Simulation summary

a single Co adatom on Pt(111) under 1.5% of biaxial tension by PBEsol -> adatom–Pt bond length (shortest) at the most stable site 2.34 angstrom, Δz from the clean surface's topmost atom, at the most stable binding site 1.55 angstrom, Bader charge at the lowest-energy site 0.49 e, Hirshfeld spin moment (absolute value) of the adsorbed atom at its global-minimum adsorption site 2.16 μ_B, ΔE_hcp-fcc 0.036 eV